First-principles data

DFT-r2SCAN predicts that Ca1 Ni5 Si3 [Cmcm, no. 63] has a magnetization M of 0.00 Bohr magnetons per atom.